{"compound": "vacuum-separated HfO2 (-111) slab containing 5 cation layers and constructed from the monoclinic structure (space group P21/c)", "system": "after replacement of 4 O with 4 NH per 44 Å² on each of the two surfaces", "method": "PBEsol on r2SCAN+rVV10 geometries", "remark": "not checked against measurements; sensitive to the arrangement of H", "size of the vacuum-level shift from one face to the other [eV]": 0.00}